Calculated properties

At the B2GP-PLYP-D3(BJ)//ωB97X-D3(BJ) level, gaseous SbO(OH) (name: hydroxooxoantimony) (remark: not checked against measurements) shows a vertical ionization energy of 10.28 eV, an adiabatic ionization energy of 9.90 eV, a vertical electron affinity of 0.98 eV, an adiabatic electron affinity of 1.24 eV and an anion vertical detachment energy of 1.29 eV. At the B2GP-PLYP-D3(BJ)//ωB97X-D3(BJ) level, gaseous SiH3(dmp) (name: (3-dimethylaminopropyl)silane) (remark: not checked against measurements) shows a vertical ionization energy of 8.40 eV and an adiabatic ionization energy (the cation is rearranged) of 7.58 eV. According to B2GP-PLYP-D3(BJ)//ωB97X-D3(BJ), gaseous SrMe2 (name: dimethylstrontium) (remark: not checked against measurements) has a vertical ionization energy of 6.96 eV, an adiabatic ionization energy of 6.55 eV, a vertical electron affinity of 0.61 eV, an adiabatic electron affinity of 0.70 eV and an anion vertical detachment energy of 0.71 eV. According to r²SCAN-D4//ωB97X-D3(BJ), gaseous SiMe2Br (name: bromodimethylsilicon) (remark: not checked against measurements) has a vertical ionization energy of 7.83 eV, an adiabatic ionization energy of 6.77 eV, a vertical electron affinity of 0.68 eV, an adiabatic electron affinity of 1.44 eV and an anion vertical detachment energy of 2.10 eV. At the r²SCAN-D4//ωB97X-D3(BJ) level, gaseous Co(OMe) (name: methoxocobalt) (remark: not checked against measurements; a ground state's spin is unsure; not a one-electron transition, so may not be a spectrum's first strong band) shows a vertical ionization energy of 7.66 eV. According to B2GP-PLYP-D3(BJ)//ωB97X-D3(BJ), gaseous SiFCl (name: chlorofluorosilylene) has a vertical ionization energy of 10.44 eV, an adiabatic ionization energy of 9.99 eV and an adiabatic electron affinity of 0.75 eV. According to B2GP-PLYP-D3(BJ)//ωB97X-D3(BJ), gaseous CuEt (name: ethylcopper) (remark: not checked against measurements) has a vertical ionization energy of 8.42 eV, an adiabatic ionization energy of 8.16 eV, a vertical electron affinity of 0.27 eV, an adiabatic electron affinity of 0.31 eV and an anion vertical detachment energy of 0.35 eV. According to r²SCAN-D4//ωB97X-D3(BJ), gaseous TeBr3 (name: tellurium tribromide) (remark: not checked against measurements) has a vertical ionization energy of 8.59 eV, an adiabatic ionization energy of 7.70 eV, a vertical electron affinity of 2.77 eV, an adiabatic electron affinity of 3.59 eV and an anion vertical detachment energy of 3.62 eV. At the CCSD(T)//ωB97X-D3(BJ) level, gaseous SbMe2(NHMe) (name: dimethyl(methylamido)antimony) (remark: not checked against measurements) shows a vertical ionization energy of 8.47 eV and an adiabatic ionization energy of 7.64 eV. At the r²SCAN-D4//ωB97X-D3(BJ) level, gaseous RuOCl2 (name: dichlorooxoruthenium) (remark: not checked against measurements; a ground state's spin is unsure) shows a vertical ionization energy of 9.50 eV, an adiabatic ionization energy of 9.47 eV, a vertical electron affinity of 2.45 eV and an adiabatic electron affinity of 2.78 eV. At the PBE0-D3(BJ)//ωB97X-D3(BJ) level, gaseous GaH2(NMe3) (name: dihydrido(trimethylamine)gallium) (remark: not checked against measurements) shows a vertical ionization energy of 6.33 eV, an adiabatic ionization energy of 5.33 eV, an adiabatic electron affinity of 0.48 eV and an anion vertical detachment energy of 0.95 eV. According to ωB97M-V//ωB97X-D3(BJ), gaseous CF3CH2OH (name: 2,2,2-trifluoroethanol) has a vertical ionization energy of 11.69 eV and an adiabatic ionization energy of 10.95 eV. According to PBE0-D3(BJ)//ωB97X-D3(BJ), gaseous SeH(iPr) (name: hydrido(isopropyl)selenium) has a vertical ionization energy of 8.62 eV. According to r²SCAN-D4//ωB97X-D3(BJ), gaseous SeMeBr (name: bromo(methyl)selenium) (remark: not checked against measurements) has a vertical ionization energy of 8.53 eV, an adiabatic ionization energy of 8.47 eV, a vertical electron affinity of 0.47 eV, an adiabatic electron affinity of 1.71 eV and an anion vertical detachment energy of 2.73 eV. According to CCSD(T)//ωB97X-D3(BJ), gaseous Li(MeCp) (name: (methylcyclopentadienyl)lithium) (remark: not checked against measurements) has a vertical ionization energy of 7.72 eV and an adiabatic ionization energy of 7.30 eV. At the ωB97M-V//ωB97X-D3(BJ) level, gaseous HfBr(NMe2)3 (name: bromotris(dimethylamido)hafnium) (remark: not checked against measurements) shows a vertical ionization energy of 8.18 eV and an adiabatic ionization energy of 7.50 eV. According to ωB97M-V//ωB97X-D3(BJ), gaseous La(CF3)2 (name: bis(trifluoromethyl)lanthanum) (remark: not checked against measurements; the neutral has a lower form) has a vertical ionization energy of 6.01 eV, an adiabatic ionization energy (the cation is rearranged) of 4.22 eV, a vertical electron affinity of 0.81 eV and an adiabatic electron affinity (the anion is rearranged) of 2.88 eV. At the ωB97M-V//ωB97X-D3(BJ) level, gaseous RuH2Cl2 (name: dichlorodihydridoruthenium) (remark: not checked against measurements) shows a vertical ionization energy of 10.17 eV, an adiabatic ionization energy (the cation is rearranged) of 9.00 eV, a vertical electron affinity of 2.52 eV, an adiabatic electron affinity of 2.82 eV and an anion vertical detachment energy of 3.05 eV. At the r²SCAN-D4//ωB97X-D3(BJ) level, gaseous COCl2 (name: carbonyl chloride) (remark: this method's mean absolute error is over its lab check's limit) shows a vertical ionization energy of 11.33 eV. At the r²SCAN-D4//ωB97X-D3(BJ) level, gaseous Ta(SH) (name: (sulfanyl)tantalum) (remark: not checked against measurements; a ground state's spin is unsure) shows a vertical ionization energy of 7.08 eV, an adiabatic ionization energy of 7.05 eV, a vertical electron affinity of 0.86 eV and an adiabatic electron affinity of 0.92 eV. According to PBE0-D3(BJ)//ωB97X-D3(BJ), gaseous SiClBrI2 (name: bromochlorodiiodosilane) has a vertical ionization energy of 9.38 eV. At the PBE0-D3(BJ)//ωB97X-D3(BJ) level, gaseous ScCl2I (name: dichloroiodoscandium) (remark: not checked against measurements) shows a vertical ionization energy of 9.92 eV, an adiabatic ionization energy of 9.59 eV and an adiabatic electron affinity of 2.01 eV. At the ωB97M-V//ωB97X-D3(BJ) level, gaseous RuCl3 (name: ruthenium trichloride) (remark: not checked against measurements) shows a vertical ionization energy of 9.90 eV, an adiabatic ionization energy of 9.70 eV, a vertical electron affinity of 3.07 eV, an adiabatic electron affinity of 3.87 eV and an anion vertical detachment energy of 4.41 eV. At the CCSD(T)//ωB97X-D3(BJ) level, gaseous SiCl4 (name: silicon tetrachloride) shows a vertical ionization energy of 12.08 eV, an adiabatic ionization energy of 11.51 eV and an adiabatic electron affinity of 0.57 eV. At the ωB97M-V//ωB97X-D3(BJ) level, gaseous Ru(CO)4 (name: tetracarbonylruthenium) (remark: not checked against measurements) shows a vertical ionization energy of 8.12 eV, an adiabatic ionization energy of 7.14 eV, a vertical electron affinity of 1.34 eV, an adiabatic electron affinity of 1.70 eV and an anion vertical detachment energy of 2.23 eV. According to r²SCAN-D4//ωB97X-D3(BJ), gaseous GeMeCl (name: chloro(methyl)germanium) (remark: not checked against measurements) has a vertical ionization energy of 8.95 eV, an adiabatic ionization energy of 8.63 eV, a vertical electron affinity of 0.94 eV, an adiabatic electron affinity of 1.13 eV and an anion vertical detachment energy of 1.26 eV. According to B2GP-PLYP-D3(BJ)//ωB97X-D3(BJ), gaseous BH(OEt) (name: ethoxohydridoboron) (remark: not checked against measurements) has a vertical ionization energy of 7.77 eV, an adiabatic ionization energy of 6.08 eV, an adiabatic electron affinity of -0.03 eV and an anion vertical detachment energy of 0.27 eV. At the ωB97M-V//ωB97X-D3(BJ) level, gaseous Hf(NMe2)3 (name: tris(dimethylamido)hafnium) (remark: not checked against measurements) shows a vertical ionization energy of 5.41 eV and an adiabatic ionization energy of 5.23 eV. At the PBE0-D3(BJ)//ωB97X-D3(BJ) level, gaseous SiMe(OEt)2 (name: diethoxo(methyl)silicon) (remark: not checked against measurements) shows a vertical ionization energy of 7.29 eV, an adiabatic ionization energy of 5.82 eV, a vertical electron affinity of 0.34 eV, an adiabatic electron affinity of 1.03 eV and an anion vertical detachment energy of 1.80 eV. At the B2GP-PLYP-D3(BJ)//ωB97X-D3(BJ) level, gaseous Ru(NH2)3 (name: triamidoruthenium) (remark: not checked against measurements) shows a vertical ionization energy of 7.76 eV, a vertical electron affinity of 0.75 eV, an adiabatic electron affinity of 0.83 eV and an anion vertical detachment energy of 0.75 eV. According to ωB97M-V//ωB97X-D3(BJ), gaseous GeO (name: germanium monoxide) has a vertical ionization energy of 11.07 eV. According to PBE0-D3(BJ)//ωB97X-D3(BJ), gaseous Nb(OEt)3 (name: triethoxoniobium) (remark: not checked against measurements) has a vertical ionization energy of 5.47 eV and an adiabatic ionization energy of 5.38 eV.